DD-RSH-CAM run on ferroelectric lithium niobate, titanium-on-lithium substitution finished: nearest-neighbour Ti–O distance, charge state +3 = 1.90 Å, off-center displacement of Ti (charge state +3) = 0.10 Å, nearest-neighbour Ti–O distance, charge state +2 = 2.03 Å, off-center displacement of Ti (charge state +2) = 0.13 Å, nearest-neighbour Ti–O distance, charge state +1 = 1.98 Å, off-center displacement of Ti (charge state +1) = 0.18 Å
r2SCAN+rVV10 run on one Zr atom on free-standing graphene with a divacancy whose 4 rim atoms each carry one H (remark: this method missed its lab check) finished: energy at the penetration transition state, referenced to the free atom = -1.97 eV, ΔE_TS for passing through the sheet (ref. bulk Zr) = 3.99 eV, E_TS for penetration vs. adatom on the pristine sheet = -0.10 eV
r2SCAN+rVV10 run on fluorine ad-atom on a single freestanding sheet of 2H-phase MoSe2 (remark: not checked against measurements) finished: binding energy of the free neutral atom to the sheet (positive if bound) = 1.58 eV
transition-state theory on r2SCAN+rVV10 run on amorphous SiO2 with 4.1 OH per nm², reaction O-H* + WCl5 → O-WCl4* + HCl at a full inhibitor layer of acetic acid (bound by AcOH + OH* → C2H3O2* + H2O; 3.4 per nm²), less one molecule per cell,, 1.45 nm² cell, gas at 10 Pa (remark: not checked against measurements; an unconfirmed saddle; one patch of a glass that a learned potential made; the slab has a lower form; with estimated vibrations) finished: base-10 logarithm of the per-site net rate in s⁻¹ at 250 °C, assuming no competing reactions = -1.6, base-10 logarithm of the per-site net rate in s⁻¹ at 400 °C, assuming no competing reactions = -1.5, base-10 logarithm of the per-site net rate in s⁻¹ at 550 °C, assuming no competing reactions = -1.3
scalar-relativistic r2SCAN run on an isolated pair of neutral Ag and In atoms, lowest electronic state found finished: energy of the HOMO with the atoms 0.35 Å apart = -5.37 eV, energy of the HOMO with the atoms 0.4 Å apart = -4.00 eV, energy of the HOMO with the atoms 0.45 Å apart = -3.88 eV, energy of the HOMO with the atoms 0.5 Å apart = -5.19 eV, energy of the HOMO with the atoms 0.6 Å apart = -4.65 eV, energy of the HOMO with the atoms 0.7 Å apart = -3.35 eV
RPBE run on a single Al adatom at a B step (with a triangular microfacet) of Co(0001) finished: distance to the closest Co atom at the foot of the step = 2.48 Å, net Bader charge at the bottom of the step = 0.91 e, absolute Hirshfeld spin magnetic moment at the base of the step = 0.12 μB
HISS + one-dimensional multiphonon theory with HSE06 coupling run on zircon-type hafnium silicate, vacancy on the hafnium sublattice, total spin moment of 0 μB in the -2 charge state and 1 μB in the -3 charge state (remark: a lower electronic state was found; one charge is never the lowest (negative U); one vibration describes it poorly; near or past the s-wave limit, so it only shows fast capture; such values missed their lab check badly, and real capture can be far faster) finished: direct multiphonon-emission cross section for valence-band hole capture at room temperature, q = -3 = 4.5e-16 cm²
DD-RSH-CAM run on alpha-germanium, magnesium on a lattice site finished: nearest-neighbour Mg–Ge distance, charge state 0 = 2.49 Å, off-center displacement of Mg (charge state 0) = 0.24 Å, nearest-neighbour Mg–Ge distance, charge state -1 = 2.48 Å, off-center displacement of Mg (charge state -1) = 0.18 Å